| crystal | case | theory | remark | IR intensity per cell from the dynamic dipole normal to the surface [km/mol] |
|---|---|---|---|---|
| α-cristobalite SiO2(101) with 4.9 single silanols per nm² | band of the bend of OH bonded to Hf and Si (one mode per cell) at the reacting site after the step O-HfCl3* + tBuOH → O-HfCl2(OtBu)* + HCl (earlier: HfCl4 binds at O-H and loses Cl as HCl), 1.6 nm² cell | rev-vdW-DF2 | not checked against measurements; the product may have lower forms | 190 |